Calculated properties

compound  space group  system  method  result
BaN₃Cl  P2₁/m  -  HSE06+BSE  Eb (lowest direct exciton) 2.536 eV; optical reflectance for 589 nm light 10.02 %; n(589 nm) 1.927
NaTaO₃  R3c  -  G0W0+BSE  Eb (lowest direct exciton) 0.479 eV; RI at 589 nm (incl. excitons) 2.290
VGe₃O₈  Immm  -  HSE06+BSE  Eb (lowest direct exciton) 2.360 eV; energy of the lowest optically active exciton 2.697 eV
ordered MoSSe₀.₅Te₀.₅  Pm  sheet, layer count 1  HSE06+BSE  Eb (lowest direct exciton) 0.484 eV; energy of the lowest optically active exciton 1.361 eV